Compound & Case & Method & Remark & Result \\
\hline
Si dangling bond (backed by two Si and one O) with added H near the interface of SiO2 on Si(001) (model 3) & 0.8 Å from interface 2 on the Si side & r2SCAN & one site in one model; a lower structure may be missing; the same calculation in HSE06 missed its lab check & passivation reaction energy (negative if exothermic) exchanging atoms with H2 molecules (Fermi level at mid-gap of Si) -1.03 eV \\
Sn on Ga's site with added H near the interface of amorphous HfO2 on amorphous InGa3Zn2O8 & 1.4 Å into the amorphous InGa3Zn2O8 from interface 1 & HISS & one site in one model; includes a wider rearrangement of the stack; the passivant doesn't stay bonded at the defect; not checked against measurements & passivation reaction energy (negative if exothermic) exchanging atoms with H2 molecules (Fermi level at mid-gap of amorphous InGa3Zn2O8) -2.67 eV \\
near-interface Al_Zn plus H in an a-Al₂O₃/a-InGaZn₄O₇ stack & in the amorphous InGaZn₄O₇, 0.1 Å away from interface 1 & r2SCAN & one site in one model; the passivant doesn't stay bonded at the defect; its depth differs with its charge; not checked against measurements & passivation reaction energy (negative if exothermic) exchanging atoms with H2 molecules (Fermi level at mid-gap of amorphous InGaZn4O7) -1.19 eV \\
undercoordinated Si site (three C neighbors, one dangling bond) to which H has been added near the boundary between SiO₂ and the polar planes of 4H-SiC (model 3) & 0.7 Å deep in 4H-SiC, interface 1, Si-face (0001) 4H-SiC/SiO₂ & HISS & one site in one model; a lower structure may be missing; the same calculation in HSE06 missed its lab check & passivation reaction energy (negative if exothermic) exchanging atoms with H2 molecules (Fermi level at mid-gap of 4H-SiC) -1.67 eV \\